Simulation summary

Cr6NiPt (Pm-3)
functional: DFT (r2SCAN)
magnetization M: 0.00 Bohr magnetons per atom

Pt2Te3 (R-3m)
functional: DFT-PBE
magnetization M: 0.00 Bohr magnetons per atom

CsTlAl2O4 (cesium thallium aluminum oxide) (C2, No. 5)
functional: DFT (r2SCAN)
cell volume per atom: 16.6 A^3/atom

AgFePt2O6 (silver iron platinum oxide) (Cmmm, No. 65)
functional: r²SCAN+U
cell volume per atom: 11.6 A^3/atom

Li5GaSe4 (I-42m)
functional: HSEsol
cell volume per atom: 19.8 A^3/atom

RbBr3 (Pnma)
functional: r²SCAN+rVV10
magnetization M: 0.00 Bohr magnetons per atom

LaNbO4 (lanthanum niobium oxide) (I4_1/a, No. 88)
functional: DFT-PBEsol
formation enthalpy: -3.20 eV/atom

Zr2MgN2Se2 (R-3m, No. 166)
functional: DFT (r2SCAN)
cell volume per atom: 16.6 A^3/atom

Cs2RaSrI6 (cesium radium strontium iodide) (P2_1/c, No. 14)
functional: hybrid DFT (HSE06)
calculated band gap: 4.97 eV

baddeleyite-type TiO2 (P2_1/c, No. 14)
functional: DFT-PBE
magnetization M: 0.00 Bohr magnetons per atom

Mn2ThGeC (Cmcm, No. 63)
functional: DFT (r2SCAN)
largest local moment: 2.88 Bohr magnetons
saturation magnetization: 0.00 T
magnitude of the spin polarisation P at the Fermi energy: 0.0 %
energetic preference for ferromagnetism over the lowest-lying alternative ordering: -235 meV per magnetic atom

CdF2·2H2O (C2/m, No. 12)
functional: hybrid DFT (HSE06)
calculated smallest direct gap: 6.07 eV

TlTe (I4/mcm)
functional: hybrid DFT (HSE06)
magnetization M: 0.00 Bohr magnetons per atom

zircon VTbO4
functional: DFT-PBE
mass density: 5.50 g/cm^3
energy above the convex hull of competing phases: -208 meV per atom

Na-Sn compound NaSn (I4_1/acd, No. 142)
functional: DFT (r2SCAN)
mass density: 3.96 g/cm^3
energy above the convex hull of competing phases: -17 meV per atom
crystal binding energy relative to isolated atoms: 2.43 eV/atom

LiBe4AlN4 (lithium beryllium aluminum nitride) (P2/c, No. 13)
functional: DFT (r2SCAN)
cell volume per atom: 6.9 A^3/atom

K2CuC2O6 (C2/m, No. 12)
functional: DFT (r2SCAN)
largest local moment: 0.67 Bohr magnetons
saturation magnetization: 0.08 T
energetic preference for ferromagnetism over the lowest-lying alternative ordering: 0.0 meV per magnetic atom

Li2MnSn (F-43m)
functional: DFT (r2SCAN)
cell volume per atom: 17.6 A^3/atom

LiMnGaF6 (P42nm)
functional: r²SCAN+U
formation enthalpy: -3.01 eV/atom

LaSbO4 (P2/c, No. 13)
functional: DFT (r2SCAN)
formation enthalpy: -2.54 eV/atom

AuSiP (R3m, No. 160)
functional: DFT-PBE
magnetization M: 0.00 Bohr magnetons per atom

La3SbSe3 (C2, No. 5)
functional: Slack's formula on r²SCAN+rVV10's elastic constants
κL (Slack, 300 K): 3.9 W/m-K

Th2Co11Ni6 (R-3m)
functional: DFT (r2SCAN)
mass density: 10.01 g/cm^3
energy above the convex hull of competing phases: 12 meV per atom
crystal binding energy relative to isolated atoms: 4.98 eV/atom
Fermi-level density of states: 0.78 per eV per atom

AuAg2SI (P2_1, No. 4), NSP calculation
functional: r²SCAN+rVV10
formation enthalpy: -0.12 eV/atom

CoIBr (Cc, No. 9)
functional: r²SCAN+U+rVV10
largest local moment: 2.56 Bohr magnetons
saturation magnetization: 0.00 T
energetic preference for ferromagnetism over the lowest-lying alternative ordering: -29 meV per magnetic atom

Nb2AuC (niobium gold carbide) (P6_3/mmc, No. 194)
functional: DFT (r2SCAN)
α²F-weighted log-average phonon energy from r2SCAN: 17.5 meV
r2SCAN London penetration depth λL in the clean limit: 46 nm
clean-limit coherence length (r2SCAN): 427 nm
relative spread of the superconducting gap Δk across the Fermi surface in r2SCAN: 25 %
r2SCAN-calculated λ × mean-squared phonon energy: 446 meV²

K2V3O10P (Pna2_1, No. 33)
functional: r²SCAN+U
formation enthalpy: -2.52 eV/atom

SrEu2Cl6 (strontium europium chloride) (P-62m, No. 189)
functional: DFT (r2SCAN)
formation enthalpy: -2.77 eV/atom

Cs2Rh2Sn3O10 (C2/m)
functional: DFT (r2SCAN)
magnetization M: 0.00 Bohr magnetons per atom

Ag2ReO4 (silver rhenium oxide) (P3m1, No. 156)
functional: DFT (r2SCAN)
formation enthalpy: -1.12 eV/atom

Sr2Cu2O5 (Cmcm)
functional: DFT (r2SCAN)
formation enthalpy: -1.74 eV/atom

Cs2Rb3NaSe3 (cesium rubidium sodium selenide) (Amm2, No. 38)
functional: r²SCAN+rVV10
formation enthalpy: -1.26 eV/atom